Crystal & Symmetry & Method & Average distance from Ga to its 12 nearest neighbors [Å] \\
\hline
ordered In$_{0.625}$Ga$_{0.375}$ & #69 & r2SCAN & 3.212 \\